Calculations on the (100) surface of Ag2CdGeS4 (space group I-42m) (5.6 Å film) with r²SCAN yield a specific surface energy of 0.64 J/m2. Calculations on the (100) surface of SrPd2Si2 (space group I4/mmm) (8.5 Å film) with r²SCAN+SOC (remark: doubtful: it includes the strain energy of another functional's geometry) yield a specific surface energy of 1.09 J/m2. Calculations on the (100) surface of VRuNiGa (space group I-4m2) (3.8 Å film) with r²SCAN yield a specific surface energy of 2.36 J/m2. With DFT-LDA, we obtain for a (100) slab of PbSbO2I (space group Cmcm) (t_film = 8.6 Å) (remark: doubtful: it includes the strain energy of another functional's geometry) a specific surface energy of 0.62 J/m2.